First-principles data

When a Ba3 Ge4 Pd2(110) slab (space group C2/m, No. 12) (4.0 Å thick film) is calculated with DFT (r2SCAN), the electron affinity (EA) is 2.56 eV.
We ran r2SCAN+rVV10 on a Br1 O4 Tl1(001) slab (space group Pnma, No. 62) (11.4 Å thick film) and found that its electron affinity (EA) is 4.17 eV.
We ran hybrid DFT (HSE06) on a Mg1 Sb2 Sr2(100) slab (space group Cmc2_1, No. 36) (4.7 Å thick film) and found that its electron affinity (EA) is 2.97 eV.
We ran DFT-LDA on a F3 Ge1 K1(010) slab (space group P2_1/m, No. 11) (11.2 Å thick film) and found that its electron affinity (EA) is 1.88 eV.
We ran HISS on a rock-salt strontium sulfide(110) slab (space group Fm-3m, No. 225) (10.6 Å thick film) and found that its electron affinity (EA) is 1.66 eV.
We ran rev-vdW-DF2 on a sheet of Al1 Ga1 Se3 and found that its electron affinity (EA) is 4.54 eV.
When the (11-20) surface of In3GaP2Sb2 (space group R3m) (8.6 Å film) is calculated with r2SCAN+D3(BJ)-ATM, the electron affinity (EA) is 3.79 eV.
When a (110) film of I1 O2 Pb1 Sb1 (around 11 Å in thickness, indices relative to the ordered structure's axes, outermost I exchanged for Br) is calculated with rMS-RPBEl, the electron affinity (EA) is 3.15 eV.
When a neutral V_Y center in a sheet of Si1 Te3 Y1 (supercell of 40 atoms) is calculated with HISS, the electron affinity (EA) is 5.98 eV.
When the (001) surface of AuInTe2 (space group I-42m) (20.7 Å film) is calculated with DFT (r2SCAN), the electron affinity (EA) is 4.22 eV.
We ran hybrid DFT (HSE06) on a K1 O2 Tl1(11-20) slab (space group R-3m, No. 166) (8.6 Å thick film) and found that its electron affinity (EA) is 2.76 eV.
We ran DFT-LDA on the (100) surface of Cd4ZnS4Te (space group Imm2) (8.3 Å film) and found that its electron affinity (EA) is 4.41 eV.
We ran DFT (r2SCAN) on an ilmenite-type calcium stannate(10-11) slab (4.5 Å thick film) and found that its electron affinity (EA) is 1.79 eV.
When a sheet of ZrNCl is calculated with DFT (PBEsol), the electron affinity (EA) is 4.69 eV.
We ran HISS on the (110) surface of AcSCl (space group F-43m) (12.3 Å film) and found that its electron affinity (EA) is 1.36 eV.
We ran DFT-LDA on a Br2 Cl2 Cs2 Pb1(100) slab (space group I4/mmm, No. 139) (14.0 Å thick film) and found that its electron affinity (EA) is 2.78 eV.